Calculated properties

compound; symmetry; case; method; remark; result
amorphous InGaZnO4; -; H on metal at interstitial H (charge -1); r2SCAN meta-GGA; "such values missed their lab check, which had only other elements; a learned potential made the glass; some sites aren't minima in HSE06; some sites include a lasting rearrangement of the glass; most sites probably have a lower form"; "size of the quadrupole coupling C_Q of ²H, mean over the 10 sites where it's bonded to 2 In 0.058 MHz; average absolute quadrupolar coupling constant C_Q of H-2, 13 sites bonded to 1 In and 1 Zn 0.065 MHz"
Hf0.75Zr0.25O2 in the orthorhombic Pbcn structure with 3.12% Ti substitution on the cation sublattice; -; fully relaxed Hf23Zr8TiO64 supercell, one special quasi-random structure; r2SCAN+rVV10; -; "average Bader charge of Ti 2.38 e; average Bader charge of Hf 2.74 e; average Bader charge of Zr 2.71 e; average Bader charge of O -1.36 e"
magnesium zinc selenide (MgZn7Se8); F-43m, no. 216; indium-for-magnesium substitution (In_{Mg}), ordered phase of the alloy, optimal growth conditions for incorporation, chemical potentials of 0 eV (In) and -1.58 eV (Mg) relative to their elemental references; r2SCAN with HSE06 band edges + a hydrogenic model with r2SCAN's band mass; not checked against measurements; E_f(q = 0, EF = E_VBM) 1.12 eV
c-[C(CHCH)CHCHCHCH] adsorbed on Ni2Al3(10-11) with Al termination; -; -; rev-vdW-DF2; -; "shortest interfacial C–Al bond, adsorbate C to surface Al 1.99 angstrom; r_max(C–C), adsorbate-internal bonds 1.52 angstrom"
short-circuited Mo(110)/Pca2_1-Hf0.5Zr0.5O2(001)/Mo(110) heterostructure; -; 8 cation planes thick, ordered alloy, bcc Mo strained to fit the film, abrupt single-domain model, polarization counted from cubic fluorite, with W in place of the metal of the electrode's first plane at its top interface, polarized toward the top interface, at the interface that the polarization points away from; r2SCAN+rVV10; not checked against measurements; "distance between the film's outermost cation plane and the first electrode plane 2.80 angstrom; corrugation of the electrode plane nearest the film 0.27 angstrom; Q_Bader/A of the electrode's nearer half 3.09 e/nm²; average net charge on the film's outermost oxygen atoms from Bader analysis -1.24 e; Δz_max of the film's O beyond its outermost cations 1.49 angstrom"
amorphous Ga2O3; -; "Ga atom (neighbours O at 1.85, 1.87 and 1.87 Å; H at 1.60 Å; nearest metal Ga at 3.08 Å; 1.6 Å from the defect) at an O vacancy holding two H (charge 0; as two H on metals; the missing O was bonded to 3 Ga; nearest metals Ga at 1.7 Å, Ga at 2.1 Å, Ga at 2.9 Å, Ga at 3.2 Å and Ga at 3.5 Å)"; HSE06 ΔSCF on r2SCAN geometries; "not checked against measurements; a learned potential made the glass"; ΔBE(Ga 2p) relative to the Ga mean in the defect-free film 0.43 eV
α-cristobalite SiO2(101) with 4.9 F per nm²; -; ligand transfer F* + CH3COOH → CH3COO* + HF, which hands CH3COO to a top Si atom (originally bonded to 3 O and 1 F), 1.63 nm² cell; RPBE//r2SCAN+rVV10; r2SCAN+rVV10 missed its lab check on barriers; "intrinsic activation energy (relative to the adsorbed reactant) 1.05 eV; transition-state energy relative to the separated reactants 1.15 eV; reverse activation barrier relative to the adsorbed products 0.52 eV; maximum energy climb along the path through desorption, from any state to a later one 1.15 eV"
Si-N bond breaking by H2O (NH3-assisted, aqueous, Si3N4 cluster model Si(NH2)F2-NHSiH3); -; microsolvated by 3 extra waters, 1 mol/L etchant, associative route; ωB97M-V/SMD//B3LYP-D4; "this method missed its lab check; the change with temperature is unreliable; ωB97M-V's Si-N barriers are far below those from measured etch rates"; "effective activation Gibbs energy at 80 °C (maximum rise above the lowest preceding minimum, reactants included) 51.2 kJ mol⁻¹; log10 k (Eyring, per bond, k in s⁻¹, 80 °C, 1 M etchant) 5.3"
the reaction Ni(CH2CHCH2)* → Ni* + CH2CHCH2* on Ni(111); -; -; RPBE//rev-vdW-DF2; -; energy barrier for the surface reaction from the adsorbed initial state 0.90 eV
a Ga vacancy near the interface of Al2O3 on As-terminated In0.5Ga0.5As(001); -; 5.4 Å into the In0.5Ga0.5As from interface 1, the upper As-terminated (001) face of In0.5Ga0.5As against Al2O3, at a site bonded to 4 As; HSE06 hybrid DFT; "one site in one model; one charge is only metastable; not converged with the cell's size; this method missed its lab check; includes rebonding"; "trap energy ET − Ev in In0.5Ga0.5As band-edge reference, vertical transition -2 → -1 -0.03 eV; E_relax after vertical transition (-2 → -1) 0.63 eV; 1D configuration coordinate offset ΔQ, charge states -1/-2 18.5 amu^½ Å"
reaction CO* → C* + O* on Ni-terminated δ-Ni2Si(100) (axes b < a < c) precovered with 5.7 CO per nm²; -; in-plane cell area 1.05 nm²; r2SCAN+rVV10//rev-vdW-DF2; not checked against measurements; reaction energy with each species adsorbed separately 1.29 eV
aqueous cleavage of the Si-O bond of SiF-O at a bridgehead of the cage Si(OSiH2O)3SiH (a cluster model of SiO2) by HF with H3O⁺; -; 3 extra explicit H2O, [preassociated etchant] = 1 M, associative mechanism; ωB97M-V/SMD//B3LYP-D4; this method missed its lab check; electronic energy of the exit-channel complex relative to the separated-reactant asymptote -55.8 kJ mol⁻¹
iridium oxide (IrO2); P4_2/mnm, no. 136; vanadium-for-iridium substitution; r2SCAN meta-GGA; not checked against measurements; solution energy of V relative to bulk V and bulk Ir -5.02 eV
the gas-phase reaction RuO4 + SiCl(OSiH3)3 → RuO3(OSi(OSiH3)3)Cl; -; "second reactant: a molecular model of a chloride; surface modeled: silica"; transition-state theory with Eckart tunneling on PBE0-D3(BJ)//ωB97X-D3(BJ); not checked against measurements; "log10 of the bimolecular rate constant in cm³/(molecule·s) at 100 °C (high-pressure limit) -34.0; log10 of the bimolecular rate constant in cm³/(molecule·s) at 200 °C (high-pressure limit) -30.1; log10 of the bimolecular rate constant in cm³/(molecule·s) at 300 °C (high-pressure limit) -27.5; log10 of the bimolecular rate constant in cm³/(molecule·s) at 400 °C (high-pressure limit) -25.6"
bare Cu2O (111) substrate; -; C atom (bonded to 2 O and C) of intact adsorbed acetic acid, θ = 0.81 nm⁻²; PBEsol ΔSCF on r2SCAN+rVV10 geometries; "not checked against measurements; another termination may be more stable; the surface is metastable, as it has a lower form; includes a rearrangement of the slab; less sure, as electrons probably drifted into a level that the hole pulls down"; C 1s binding energy shift relative to C bonded to 2 O and C in gas-phase AcOH -1.83 eV
GeSi3; P-4m2, tetragonal; cerium-for-germanium substitution, alloy with an ordered atomic arrangement; r2SCAN meta-GGA; "this charge state isn't settled; may be far off, from a poor partition"; Q_Bader(Ce), q = 0 1.42 e
layered hexagonal (held flat) AlN with Mg on 25% of the cation sites and Zr on 25% of the cation sites, with the dopants filling whole columns along c; -; stress-free, Al24Mg12Zr12N48 cell; r2SCAN+rVV10; -; "effective coordination number of nitrogen 4.3; mean bond length around N 2.028 angstrom"
Ni-Al compound NiAl; Pm-3m, no. 221; Cu randomly substituted for Ni, 12% of Ni sites, equivalent to 6.1 per 100 total lattice sites; r2SCAN on PBEsol geometries; -; "approx. Ni share of PDOS(EF) 86 %; approx. Al share of PDOS(EF) 10 %; approx. Cu share of PDOS(EF) 4 %"
H loss from SiH3CH3* to give SiH2CH3* and H* on the Si-terminated (110) facet of Mo3Si already carrying 17.7 Mo adatoms per nm²; -; in-plane cell area 1.35 nm²; optB88-vdW//rev-vdW-DF2; "the same calculation in rev-vdW-DF2 missed its lab check on clean surfaces' barriers; no saddle, as the path falls straight to the products; a reactant or product has no intact minimum; further bonds break past the saddle"; maximum energy along the proposed reaction path, relative to the gas-phase reactant -1.19 eV
non-crystalline Y2Si2O7; -; reaction Si-O + HF → Si-F + H-O of one molecule with one Si-O bond, one Si–O site (1.58 Å) chosen for a low transition state, Si attacked and bonded to 4 O, O leaving and bonded to 1 Si and 2 Y at 99° and 158° to the bond, measured in the product; r2SCAN+rVV10; "a learned potential made the glass; other bonds change too; the molecule splits at another bond first; the attacked bond doesn't fully break"; "net atomic charge on the attacked Si (Bader) 3.22 e; QTAIM charge of the leaving O atom -1.50 e; Bader effective charge of the F atom originating from the molecule -0.86 e; AIM charge on the hydrogen atom being transferred 0.67 e"
Ge; -; indium-silicon pair (In_{Ge}–Si_{Ge}), at the measured lattice, charge -1, atom: Ge with 3 Ge at 2.43 Å and 1 In at 2.56 Å, 2.6 Å from the defect; HSE06 ΔSCF on r2SCAN geometries; "such values missed their lab check; one k-point can split like atoms by about 0.3 eV"; Ge 2p XPS chemical shift relative to the defect-free host -0.62 eV
La-substituted polar orthorhombic HfO2 with La on 6.25% of cation sites, having compensating vacancies on 1.56% and uncompensated vacancies on 1.56% of its O sites; -; all stresses relaxed to zero, one SQS model Hf30La2O62, homogeneous (not domain-wall) switching with polar and spacer layers swapped; r2SCAN+rVV10; "not checked against measurements; an electronic state is unsure"; "energy barrier for polarization reversal 82.6 meV per formula unit; E_reversed − E_initial (dopants fixed in place) 28.7 meV per formula unit"
AlN (P63mc) with Sb on 2.78% of the N sites (1.3×10²¹ cm⁻³); -; periodic array of neutral dopants, at the undoped r2SCAN lattice, no spin-orbit coupling; TASK on r2SCAN geometries; not checked against measurements; "calculated mean energy of the in-gap impurity band above the valence band maximum 1.84 eV; calculated lowest energy of the dopant-induced band in the gap, referenced to the top of the valence band 1.57 eV; calculated upper edge of the dopant-induced band in the gap with respect to the valence-band maximum 2.21 eV; occupancy of the in-gap impurity band 100 %; percentage antimony character of the dopant-induced band in the gap 51 %; degree of localisation of the in-gap impurity band on the atoms neighbouring Sb 12 %"
stepped Nb(110) surface with a single Zr adatom at a close-packed step; -; -; transition-state theory on RPBE with PBEsol's prefactor; "the same calculation in r2SCAN+rVV10 missed its lab check on barriers; the slab's magnetism may be an artefact"; "ledge-diffusion hop rate per path along the step bottom at 25 °C 4.4e+07 s⁻¹; ledge-diffusion hop rate per path along the step bottom at 100 °C 3.8e+08 s⁻¹; ledge-diffusion hop rate per path along the step bottom at 250 °C 4.5e+09 s⁻¹; ledge-diffusion hop rate per path along the step bottom at 400 °C 1.8e+10 s⁻¹"